DFT (r2SCAN) predicts that hydrogen-occupied oxygen vacancy (one H) in a-In-Ga-Zn-O, metal atomic ratio In:Ga:Zn = 1:2:1 (charge -1, with H bonded to Ga at 1.55 Å, and 2.51 Å from the nearest O) (remark: a learned potential made the glass; this method's wavenumbers just missed their lab check) has an ω_max of H (harmonic) of 1897 cm-1 and a H Bader charge of -0.41 e.
DFT (r2SCAN) gives an O vacancy holding one H in amorphous Ga2O3 (charge +1, with H bonded to Ga at 1.56 Å, and 2.79 Å from the nearest O) (remark: a learned potential made the glass; this method's wavenumbers just missed their lab check) an ω_max of H (harmonic) of 1888 cm-1 and a H Bader charge of -0.42 e.
DFT (r2SCAN) predicts that an O vacancy occupied by a single H atom in a-InGaZnO4 (charge -1, with H bonded to Ga at 1.53 Å, In at 2.28 Å, and 2.52 Å from the nearest O) (remark: a learned potential made the glass; this method's wavenumbers just missed their lab check) has an ω_max of H (harmonic) of 1993 cm-1 and a H Bader charge of -0.41 e.
DFT (r2SCAN) gives hydrogen-occupied oxygen vacancy (one H) in a-In-Ga-Zn-O, metal atomic ratio In:Ga:Zn = 3:2:1 (charge -1, with H bonded to In at 1.77 Å, and 2.64 Å from the nearest O) (remark: a learned potential made the glass; this method's wavenumbers just missed their lab check) an ω_max of H (harmonic) of 1597 cm-1 and a H Bader charge of -0.42 e.
DFT (r2SCAN) predicts that an O vacancy occupied by a single H atom in a-In2O3 (charge -1, with H bonded to In at 1.76 Å, and 2.83 Å from the nearest O) (remark: a learned potential made the glass; this method's wavenumbers just missed their lab check) has an ω_max of H (harmonic) of 1669 cm-1 and a H Bader charge of -0.41 e.
DFT (r2SCAN) gives hydrogen-occupied oxygen vacancy (one H) in a-In-Ga-Zn-O, metal atomic ratio In:Ga:Zn = 1:1:2 (charge -1, with H bonded to Zn at 1.68 Å, In at 1.91 Å, and 2.59 Å from the nearest O) (remark: a learned potential made the glass; this method's wavenumbers just missed their lab check) an ω_max of H (harmonic) of 1553 cm-1 and a H Bader charge of -0.47 e.
DFT (r2SCAN) predicts that interstitial H in amorphous In-Ga-Zn oxide (In:Ga:Zn = 1:3:2) (charge -1, with H bonded to In at 1.73 Å, and 2.35 Å from the nearest O) (remark: a learned potential made the glass; this method's wavenumbers just missed their lab check) has an ω_max of H (harmonic) of 1784 cm-1 and a H Bader charge of -0.37 e.
DFT (r2SCAN) predicts that H_O in a-InGaO (In:Ga = 1:1) (charge +1, with H bonded to Ga at 1.65 Å, In at 1.89 Å, and 2.80 Å from the nearest O) (remark: a learned potential made the glass; this method's wavenumbers just missed their lab check) has an ω_max of H (harmonic) of 1778 cm-1 and a H Bader charge of -0.45 e.
DFT (r2SCAN) predicts that H interstitial in amorphous In-Zn-O (In:Zn = 2:1) (charge -1, with H bonded to In at 1.75 Å, In at 1.92 Å, and 2.40 Å from the nearest O) (remark: a learned potential made the glass; this method's wavenumbers just missed their lab check) has an ω_max of H (harmonic) of 1822 cm-1 and a H Bader charge of -0.40 e.
DFT (r2SCAN) gives H_O in a-InGaO (In:Ga = 1:2) (charge -1, with H bonded to Ga at 1.79 Å, In at 1.94 Å, and 2.59 Å from the nearest O) (remark: a learned potential made the glass; this method's wavenumbers just missed their lab check) an ω_max of H (harmonic) of 1350 cm-1 and a H Bader charge of -0.49 e.
DFT (r2SCAN) gives H interstitial in amorphous Ga-Zn-O (Ga:Zn = 1:1) (charge -1, with H bonded to Ga at 1.58 Å, and 2.55 Å from the nearest O) (remark: a learned potential made the glass; this method's wavenumbers just missed their lab check) an ω_max of H (harmonic) of 1810 cm-1 and a H Bader charge of -0.43 e.
DFT (r2SCAN) gives interstitial hydrogen in amorphous indium gallium zinc oxide (In:Ga:Zn = 2:1:2) (charge -1, with H bonded to Zn at 1.59 Å, Zn at 1.87 Å, and 2.72 Å from the nearest O) (remark: a learned potential made the glass; this method's wavenumbers just missed their lab check) an ω_max of H (harmonic) of 1649 cm-1 and a H Bader charge of -0.40 e.